Ca2SiGeO6 (Pmc21)
functional: DFT (PBEsol)
softest optical mode frequency at q = 0 (negative if unstable): 52.51 cm-1
mean clamped-ion dielectric constant: 3.249
directionally averaged long-wavelength refractive index: 1.802